DFT results

Task: estimate the transition-state theory on rev-vdW-DF2//r2SCAN+rVV10 result for MoO2Cl2 adsorbed on a full inhibitor layer of acetylacetone (enol) (bound by Hacac + NH2* → C5H7O2* + NH3; 3.4 per nm²), less one molecule per cell, on a-Si3N4 slab terminated by NH2 (4.3 nm⁻²) and NH (4.3 nm⁻²) (1.16 nm² of surface per supercell) (remark: not checked against measurements; one patch of a glass that a learned potential made; the slab has a lower form; with estimated vibrations).
Answer: Ea(molecular desorption, 400 °C) in the Arrhenius rate law 0.82 eV, log10 of the first-order rate constant for molecular desorption in s⁻¹ at 250 °C 10.5 and log10 of the first-order rate constant for molecular desorption in s⁻¹ at 400 °C 12.3

Q: What does transition-state theory on r2SCAN+rVV10 give for RuO4 adsorbed on a full inhibitor layer of 1,3-dimethylimidazol-2-ylidene (bound by IMe + H* → C5H9N2*; 0.7 per nm²) on amorphous SiO2 with 4.1 OH/nm² (1.45 nm² of surface per supercell) (remark: not checked against measurements; one patch of a glass that a learned potential made; the slab has a lower form; with estimated vibrations)?
A: The Ea(molecular desorption, 250 °C) in the Arrhenius rate law is 0.57 eV, the log₁₀ of the Arrhenius prefactor for desorption of the intact molecule, in s⁻¹, at 250 °C is 15.4, the log10 of the first-order rate constant for molecular desorption in s⁻¹ at 150 °C is 8.5, the log10 of the first-order rate constant for molecular desorption in s⁻¹ at 250 °C is 9.9 and the log10 of the first-order rate constant for molecular desorption in s⁻¹ at 350 °C is 10.7.